First-principles data

## 6H-SiC, under biaxial strain of +2.4% in the (11-20) plane
PET-OMAD-S+D3(BJ) (machine-learned potential) results
average lattice thermal conductivity at 300 K: 317.9 W/m·K
lattice thermal conductivity κ<sub>⊥</sub> (normal to c) at 300 K: 360.9 W/m·K
lattice thermal conductivity κ<sub>L</sub> along c at 300 K: 231.8 W/m·K
Tr(κ<sub>L</sub>)/3 at 300 K with zero isotopic mass variance: 354.5 W/m·K
lab value: unstrained SiC (6H, P63mc): thermal conductivity 4.9 W/(cm K) (298 K), thermal conductivity 4.9 W/(cm K) (in the basal plane, 298 K), thermal conductivity 273 W/(m K) (single crystal, along c, 300 K, semi-insulating)

## zinc blende GaAs in F-43m
PET-OMAD-S+D3(BJ) (machine-learned potential) results
average lattice thermal conductivity at 300 K: 34.59 W/m·K
Tr(κ<sub>L</sub>)/3 at 300 K with zero isotopic mass variance: 35.28 W/m·K
lab value: thermal conductivity 46 W/(m K) (typical value)

## Al1 O4 P1 in I-4, at 8 gigapascals
PET-MAD-S 1.6 (machine-learned potential) results
average lattice thermal conductivity at 300 K: 14.01 W/m·K
lattice thermal conductivity κ<sub>⊥</sub> (normal to c) at 300 K: 13.65 W/m·K
lattice thermal conductivity κ<sub>L</sub> along c at 300 K: 14.71 W/m·K
Tr(κ<sub>L</sub>)/3 at 300 K with zero isotopic mass variance: 14.02 W/m·K

## antifluorite Na<sub>2</sub>S
PET-OMat-S (machine-learned potential) results
average lattice thermal conductivity at 300 K: 4.544 W/m·K
Tr(κ<sub>L</sub>)/3 at 300 K with zero isotopic mass variance: 4.553 W/m·K